reaction Ru(Me-amd)2(CO)2* → Ru(Me-amd)2(CO)* + CO* on Ru(0001), Me-amd: N,N'-dimethylacetamidinate by optB88-vdW//rev-vdW-DF2 (remark: this method puts whole depositions too far uphill) => ΔE of reaction with adsorbates at infinite separation -1.39 eV
reaction Mo(CH3NCH2)(N(CH3)2)* → Mo(N(CH3)2)* + CH3NCH2* on Mo(321) by r²SCAN+rVV10//rev-vdW-DF2 (remark: this method puts whole depositions too far uphill) => ΔE of reaction with adsorbates at infinite separation 0.08 eV
a-SiO₂ with F at an areal density of 4.1 × 10¹⁴ cm⁻², etch step (*O)SiF3 + HF(g) + NH3(g) → *OH + NH3(g) + SiF4(g) (HF breaking the last Si-O back bond, with NH3 as the proton's relay; once the site has reacted with 1 HF), at the Si that starts bonded to F at 1.56, F at 1.57, F at 1.57 and O at 1.61 Å, whose 1.61 Å bond breaks, 1.45 nm² cell by HSE06-D3(BJ)//r²SCAN+rVV10 with a ωB97M-V cluster correction (remark: not checked against measurements; one patch of a glass that a learned potential made; one site of one small amorphous model; the surface is metastable, as it has a lower form) => ΔE (separated reactants → separated products) -0.20 eV, energy of the adsorbed products relative to the separated reactants -1.23 eV, E_des (both gaseous products together) 1.03 eV